Computed values

formula  symmetry  functional  width of the hyperbolic energy window [eV]  chroma C*  L* value  color coordinate a*  CIELAB yellow-blue coordinate b*  lowest principal plasma energy [eV]
orthorhombic MoHfGe  Pnma, no. 62  DFT-r2SCAN  0.00  2  77  -2  2  2.81